{"formula": "ferroelectric LiNbO3", "sg": "R3c", "case": "Cu on Li's site", "xc": "r²SCAN with HSE06 band edges", "remark": "less sure for a partly filled d or f shell; the host's gap is unsure; this method missed its lab check", "(+/2+) level relative to the valence band maximum [eV]": 2.04, "(+/2+) level's depth below the conduction band minimum [eV]": 2.99, "(0/+) level relative to the valence band maximum [eV]": 3.01, "(0/+) level's depth below the conduction band minimum [eV]": 2.02}
{"formula": "gas-phase dissociative electron attachment e⁻ + Si(iPr)F2 → SiF2 + iPr⁻", "xc": "PBE0-D3(BJ)//ωB97X-D3(BJ)", "remark": "not checked against measurements", "thermodynamic threshold (T = 0 K) [eV]": 1.98}
{"formula": "third transition state in the aqueous cleavage of the Ga-O bond of [Ga(OH)3-OSi(OH)3]⁻ (a cluster model of a silicate of Ga) by HF", "case": "3 further explicit waters, etchant at 1 mol/L, a path on which the metal first binds the new group; at this point: Ga-O breaks", "xc": "B3LYP-D4/C-PCM", "interatomic distance r(Ga-O) for the bond to the departing group [angstrom]": 2.688, "modulus of the imaginary frequency ω_i [cm⁻¹]": 43}
{"formula": "bare bixbyite Sc2O3(111)", "case": "top Sc atom (originally bonded to 5 O) carrying 3 HCOO (the surface has 3 H on its O atoms), 1.67 nm² cell", "xc": "r²SCAN+rVV10", "remark": "a state may be metastable", "Bader partial charge on the scandium atom [e]": 2.11, "sum of the Bader charges of the ligands [e]": -2.42, "outward displacement Δz of the scandium atom [angstrom]": 1.57, "shortest surface bond of the Sc atom [angstrom]": 1.90, "number of bonds anchoring the scandium atom to the surface that remain": 3}
{"formula": "Ge–Ge bond scission by H2F3⁻ in water for the germanium model cluster Ge(GeH3)(OH)2–GeH3", "case": "3 added explicit waters, c(etchant) = 1 mol/L, along the associative path", "xc": "ωB97M-V/C-PCM//B3LYP-D4", "remark": "this method missed its lab check; the change with temperature is unreliable; ωB97M-V's barriers for Ge and SiGe are far above those from measured etch rates", "log10 of the Eyring rate constant per bond (s⁻¹) at 80 °C and 1 M etchant": -6.2}
{"formula": "AlH2(acac) adsorbed on Al-terminated θ-CuAl2(001)", "case": "acac: acetylacetonate", "xc": "detailed balance with unit sticking on rev-vdW-DF2", "remark": "this method missed its lab check on binding energies; the surface itself rearranges", "log10 k_des (s⁻¹) at 200 °C": -3.5, "log10 k_des (s⁻¹) at 300 °C": 0.6, "log10 k_des (s⁻¹) at 400 °C": 3.4}
{"formula": "Si2N2O with an amorphous structure", "case": "reaction Si-O + H2 → Si-H + H-O of one molecule with one Si-O bond, attack at Si bearing 3 O and 1 N, leaving O attached to 2 Si with a bond angle of 89°, at one 1.68 Å bond selected for a low-energy product", "xc": "r²SCAN+rVV10", "remark": "a learned potential made the glass", "ZPVE contribution to the reactant-complex energy (w.r.t. the infinitely separated molecule and glass) [eV]": 0.15, "ZPE of the transition state minus that of the free gas and the empty glass [eV]": 0.12}
{"formula": "monoclinic HfO2", "case": "Au_Hf center, net magnetization 1 μB (q = -4), 0 μB (q = -5)", "xc": "HISS", "remark": "it has rearranged away from the named sites; one charge is never the lowest (negative U); an unsure charge correction; this method missed its lab check", "(5-/4-) level relative to the valence band maximum [eV]": 4.95, "(5-/4-) level's depth below the conduction band minimum [eV]": 1.63}
{"formula": "RhH2 + O⁻ channel of DEA to gaseous Rh(O)H2", "xc": "ωB97M-V//ωB97X-D3(BJ)", "remark": "not checked against measurements; unsure, as CCSD(T) disagrees", "thermodynamic threshold (T = 0 K) [eV]": 1.73}
{"formula": "β-Si3N4(0001) passivated by 6.0 NH2 and 6.0 NH per nm²", "case": "etch step (*N)Si(OH)3 + HF(g) → *NH + SiF(OH)3(g) (HF breaking the last Si-N back bond; once the site has reacted with 2 H2O), A = 1.50 nm² per surface cell", "xc": "ωB97M-V//r²SCAN+rVV10", "remark": "r2SCAN+rVV10 missed its lab check on barriers; a higher saddle may lie on the way; a lower path may exist", "E_a from the adsorbed state [eV]": 1.22, "transition-state energy vs. reactants at infinite separation [eV]": 0.46, "E_TS − E_products(ads) [eV]": 2.13}
{"formula": "amorphous InGaZnO_x (In/Ga/Zn molar ratio 1/1/2)", "case": "H atom (neighbours Zn at 1.67 Å (which has 3 O), In at 1.88 Å (4 O); nearest O at 2.71 and 2.73 Å) at interstitial H (charge -1; as H on metal; nearest metals Zn at 1.7 Å, In at 1.9 Å, Zn at 2.7 Å, Ga at 2.9 Å and Zn at 3.4 Å)", "xc": "HSE06 on r²SCAN geometries", "remark": "such values missed their lab check, which had only other elements; a learned potential made the glass; usually not the lowest form at this charge; includes a lasting rearrangement of the glass", "electric quadrupole coupling constant C_Q of the ²H nucleus [MHz]": 0.064, "EFG asymmetry parameter η": 0.28}
{"formula": "clean (010)-oriented NiSi surface (Pnma convention, b shorter than a and c)", "case": "C atom (bonded to O and W, and to Si of the surface) of intact adsorbed W(CO)6, adsorbed at a surface density of 0.89 × 10¹⁴ per cm²", "xc": "PBEsol ΔSCF on r²SCAN+rVV10 geometries", "remark": "its lab check passed, but had no case like this; the thin slab distorts; the surface is metastable, as it has a lower form; a bond of the surface opens", "C 1s XPS peak position on a Fermi-referenced binding-energy scale calibrated with one measured line [eV]": 284.53}
{"formula": "gas-phase reaction P(iBu)3 → PH(iBu)2 + Me2C=CH2", "xc": "PBE0-D3(BJ)", "size of the imaginary frequency along the reaction coordinate at the transition state [cm⁻¹]": 916, "TS C-H bond distance (cleaving bond) [angstrom]": 2.000, "TS P-C bond distance (cleaving bond) [angstrom]": 1.801, "d(P-H) of the forming bond in the transition state [angstrom]": 1.434}
{"formula": "amorphous InGaZnO_x (In/Ga/Zn molar ratio 1/2/1)", "case": "In atom (with a share of the trapped electrons; neighbours O at 2.15, 2.17 and 2.18 Å; H at 2.43 Å; nearest metal Ga at 2.68 Å; 1.63 Å from the defect) at an O vacancy holding one H (charge -1; as H on metal; the missing O was bonded to 1 In and 2 Ga; nearest metals In at 1.6 Å, Ga at 1.7 Å, Ga at 2.0 Å, Zn at 3.4 Å and In at 3.8 Å)", "xc": "HSE06 on r²SCAN geometries", "remark": "such values missed their lab check, which had only other elements; a learned potential made the glass; metals trap two of the electrons, and in HSE06 such forms are almost never as stable as charge +1", "QCC C_Q for In-115 [MHz]": -406, "EFG asymmetry parameter η": 0.47}
{"formula": "Mg1 O1", "case": "S_O center, net magnetization 1 μB (q = +1), 0 μB (q = 0)", "xc": "r²SCAN + one-dimensional multiphonon theory with HSE06 coupling", "remark": "from an extrapolated curve; such values missed their lab check badly, and real capture can be far faster", "hole capture cross-section σ_p at 300 K via direct multiphonon emission, defect charge q = 0 before capture [cm²]": 2e-16}
{"formula": "Ru(0001) (clean surface)", "case": "surface Ru atom (bonded to 9 Ru, and to 2 Si of the adsorbate; 0.1 Å above the adsorbate-free surface's top heavy atom) beside reacted Si2H6 (split into H2Si2 (on Ru) and 4 × H (on Ru)), adsorbed at a surface density of 0.99 × 10¹⁴ per cm²", "xc": "r²SCAN ΔSCF on r²SCAN+rVV10 geometries", "remark": "its lab check passed, but had no case like this; other products may be lower", "Ru 3d5/2 XPS peak position on a Fermi-referenced binding-energy scale calibrated with one measured line [eV]": 279.65, "binding energy offset of the ruthenium 3d5/2 photoemission peak from the substrate's own peak [eV]": -0.35, "initial-state Ru 3d5/2 chemical shift referenced to the substrate signal [eV]": -0.44, "relaxation contribution to the Ru 3d5/2 chemical shift with respect to the substrate peak [eV]": 0.09}